cubic Cu4Sb6N12O [I-43m] | MACE-MPA-0 (machine-learned potential) (remark: without LO-TO splitting) | highest-frequency Γ mode without LO–TO splitting: 652 cm^-1
monoclinic XeC2O4F2 [C2/m], at 1.5 GPa | HSE06+D3(BJ) (remark: without LO-TO splitting) | highest-frequency Γ mode without LO–TO splitting: 2421 cm^-1
Co2PtPd [P4/mmm] | SevenNet-l3i5 (machine-learned potential) (remark: without LO-TO splitting) | highest-frequency Γ mode without LO–TO splitting: 270 cm^-1
orthorhombic Ni3Cu3Ga2 [Pmmm] | GGA-PBEsol (remark: without LO-TO splitting) | highest-frequency Γ mode without LO–TO splitting: 272 cm^-1
Ta2Ir3Co3 [Pm] | PET-OMat-S (machine-learned potential) (remark: without LO-TO splitting) | highest-frequency Γ mode without LO–TO splitting: 243 cm^-1
tetragonal Ni2CoCuIn8 [P422] | GGA-PBEsol (remark: without LO-TO splitting) | highest-frequency Γ mode without LO–TO splitting: 206 cm^-1
Hf4Te5S [C2/m] | PET-MAD-S 1.6 (machine-learned potential) (remark: without LO-TO splitting) | highest-frequency Γ mode without LO–TO splitting: 398 cm^-1
tetragonal BeZnTe2 [P-4m2], +1.5% biaxial strain in the (001) plane, other dimensions held | GGA-PBEsol (remark: without LO-TO splitting) | highest-frequency Γ mode without LO–TO splitting: 455 cm^-1
orthorhombic HfTi2Fe3Rh3Ga3 [Imm2] | PET-OMat-S (machine-learned potential) (remark: without LO-TO splitting) | highest-frequency Γ mode without LO–TO splitting: 281 cm^-1
triclinic C22H25Br2NO2S2Ge [P-1] | rVV10 (remark: without LO-TO splitting) | highest-frequency Γ mode without LO–TO splitting: 3130 cm^-1
tetragonal V8Cr [I4/mmm] | PET-OMat-S (machine-learned potential) (remark: without LO-TO splitting) | highest-frequency Γ mode without LO–TO splitting: 244 cm^-1
monoclinic Cd2Ge3 [C2/m] | PET-OMat-S (machine-learned potential) (remark: without LO-TO splitting) | highest-frequency Γ mode without LO–TO splitting: 184 cm^-1
tetragonal MgTaRh2 [P4/mmm] | PBEsol+SOC (remark: doubtful: it relaxed to a cell whose proportions differ from the given one's by over 8%; without LO-TO splitting) | highest-frequency Γ mode without LO–TO splitting: 318 cm^-1
cubic CrC [Fm-3m], -2% biaxial strain in the (001) plane | MACE-MPA-0 (machine-learned potential) (remark: without LO-TO splitting) | highest-frequency Γ mode without LO–TO splitting: 341 cm^-1
orthorhombic ordered Mg0.2Hg0.8S0.8Se0.2 [Imm2] | GGA-PBEsol (remark: without LO-TO splitting) | highest-frequency Γ mode without LO–TO splitting: 344 cm^-1
tetragonal Ta8V [I4/mmm] | PET-OMat-S (machine-learned potential) (remark: without LO-TO splitting) | highest-frequency Γ mode without LO–TO splitting: 188 cm^-1
orthorhombic VGa [Cmcm] | GGA-PBEsol (remark: without LO-TO splitting) | highest-frequency Γ mode without LO–TO splitting: 315 cm^-1
rhombohedral V2Co3NiSi6 [R3m] | MACE-MPA-0 (machine-learned potential) (remark: without LO-TO splitting) | highest-frequency Γ mode without LO–TO splitting: 354 cm^-1
tetragonal ordered Hf0.5Zr0.5O2 [I4_1/a], +0.5% biaxial strain in the (001) plane | GGA-PBEsol (remark: without LO-TO splitting) | highest-frequency Γ mode without LO–TO splitting: 691 cm^-1
monoclinic CoTeI [P2_1/m] | rev-vdW-DF2 (remark: without LO-TO splitting) | highest-frequency Γ mode without LO–TO splitting: 247 cm^-1
tetragonal ScTaN2O [P4mm] | DFT-LDA (remark: without LO-TO splitting) | highest-frequency Γ mode without LO–TO splitting: 743 cm^-1
orthorhombic Ti3MoAl2 [Cmmm] | GGA-PBEsol (remark: without LO-TO splitting) | highest-frequency Γ mode without LO–TO splitting: 377 cm^-1
hexagonal ZrPo [P6_3/mmc] | HSE (remark: without LO-TO splitting) | highest-frequency Γ mode without LO–TO splitting: 178 cm^-1
cubic Sr3GeS [Pm-3m] | PBEsol+SOC (remark: without LO-TO splitting) | highest-frequency Γ mode without LO–TO splitting: 303 cm^-1